Simulation summary

r²SCAN run on AgK3CO3 [P63/mmc, #194] finished: shear modulus = 8 GPa, Young's modulus = 20 GPa
r²SCAN run on YHg2 [P6/mmm] finished: computed band gap = 0.00 eV
r²SCAN run on Zr24CrAl3N32 [Pm-3m, #221] (remark: the magnetic order is undecided) finished: largest atomic moment = 2.38 μB, magnetisation = 0.05 T, size of the spin polarisation at Fermi level = 2 %
Boltzmann equation in r2SCAN run on MgAg2GeTe4 [I-4, #82], temperature: 300 finished: mean lattice thermal conductivity at 300 K by the Boltzmann equation in r2SCAN = 1.06 W/(m K), lattice thermal conductivity in its worst direction at 300 K by the Boltzmann equation in r2SCAN = 1.06 W/(m K), ratio of the best direction's lattice thermal conductivity to the worst's at 300 K by the Boltzmann equation in r2SCAN = 1.00, mean width of the phonons, as a share of their frequency, at 300 K by the Boltzmann equation in r2SCAN = 4.00 %, share of the lattice thermal conductivity that is tunnelling between modes at 300 K by the Boltzmann equation in r2SCAN = 7.43 %
r²SCAN run on xenotime-type ScAsO4 finished: net moment = 0.00 μB per atom
Boltzmann equation in the hybrid HSE06 run on WO3 [Pc, #7], temperature: 300 finished: mean lattice thermal conductivity at 300 K by the Boltzmann equation in HSE06 = 4.22 W/(m K), lattice thermal conductivity in its worst direction at 300 K by the Boltzmann equation in HSE06 = 3.01 W/(m K), ratio of the best direction's lattice thermal conductivity to the worst's at 300 K by the Boltzmann equation in HSE06 = 2.09, mean width of the phonons, as a share of their frequency, at 300 K by the Boltzmann equation in HSE06 = 2.30 %, share of the lattice thermal conductivity that is tunnelling between modes at 300 K by the Boltzmann equation in HSE06 = 19.53 %
rev-vdW-DF2 run on MoLiOCl2F3 [P-1, #2] finished: volume = 17.7 Å³ per atom
r²SCAN run on Hf3Sc5N8 [R-3m, #166] finished: shear modulus = 184 GPa, Young's modulus = 439 GPa
r²SCAN run on (110) MgBa4Sb3O12 surface [Im-3m, #229] finished: surface energy = 0.70 J/m²
r2SCAN+rVV10 run on HgCsSb [I4/mmm, #139] finished: volume = 55.4 Å³ per atom
r²SCAN run on (11-20) Pb2Dy3Nd3C2 surface [R-3m, #166] finished: work function = 2.49 eV
r²SCAN run on ordered Hf0.5Zr0.5C [R-3m, #166] finished: density = 9.54 g/cm³, energy above competing phases = 3 meV/atom, cohesive energy = 7.88 eV/atom, states at Fermi level = 0.12 per eV per atom